DFT results

When Pd₂CuSn in No. 123 is calculated with r2SCAN meta-GGA, the a is 4.009 Å and the unit-cell parameter c is 3.821 Å.
When Ag substituting for Au (next to 8 Au and 4 Nb) in NbAu₃ in No. 123 (1 in 24) is calculated with r2SCAN meta-GGA, the a is 2.909 Å, the unit-cell parameter c is 8.262 Å, the average nearest-neighbor distance at the 12-coordinate dopant site is 2.912 Å and the atomic volume change ΔΩ/Ω_0 is -0.065 %.
When K2NaYI6 in R3 is calculated with HSE06 hybrid DFT, the a is 8.470 Å and the unit-cell parameter c is 21.46 Å.
We ran r2SCAN meta-GGA on In substituting for Pt in Ba₄PtO₆ in No. 167 (1 in 4) and found that its a is 10.29 Å, its unit-cell parameter c is 12.74 Å, its average nearest-neighbor distance at the 6-coordinate dopant site is 2.242 Å and its atomic volume change ΔΩ/Ω_0 is 1.182 %.
When Mn substituting for Pd (4-fold site) in Pd₆Ge₂S in No. 189 (16.7% Mn) is calculated with DFT (PBEsol), the a is 6.637 Å, the unit-cell parameter c is 3.345 Å, the average nearest-neighbor distance at the 4-coordinate dopant site is 2.330 Å and the atomic volume change ΔΩ/Ω_0 is -2.346 %.
When Ti₄Fe₃Pd in No. 123 is calculated with r2SCAN meta-GGA (remark: doubtful), the a is 4.284 Å and the unit-cell parameter c is 6.121 Å.
We ran r2SCAN meta-GGA on TaWMo₂N₄ in No. 164 and found that its a is 2.854 Å and its unit-cell parameter c is 11.56 Å.
We ran r2SCAN meta-GGA on N substituting for O (site 4 of 8) in HfTa₂TiO₈ in No. 8 (1 in 24) and found that its a is 10.68 Å, its unit-cell edge length b is 3.885 Å, its unit-cell parameter c is 8.042 Å, its average nearest-neighbor distance at the 3-coordinate dopant site is 1.964 Å and its atomic volume change ΔΩ/Ω_0 is 0.528 %.
When Zr6NbRh5 in C2/m is calculated with r2SCAN meta-GGA, the a is 8.135 Å, the unit-cell edge length b is 13.86 Å and the unit-cell parameter c is 4.632 Å.
When Rh₅GaS₈ in No. 22 is calculated with r2SCAN meta-GGA, the a is 9.781 Å, the unit-cell edge length b is 9.781 Å and the unit-cell parameter c is 10.09 Å.
When Y₄Au₃Zn in No. 123 is calculated with r2SCAN meta-GGA, the a is 3.591 Å, the unit-cell parameter c is 14.22 Å, the ρ_calc is 9.164 g cm⁻³, the mean nearest-neighbor separation is 3.089 Å and the separation of the closest pair of atoms is 3.077 Å.
We ran HSE06 hybrid DFT on CsTl₂NbTe₄ in No. 121 and found that its a is 8.396 Å, its unit-cell parameter c is 9.360 Å, its ρ_calc is 5.763 g cm⁻³, its mean nearest-neighbor separation is 2.963 Å and its nearest-neighbor distance averaged over Te atoms is 2.602 Å.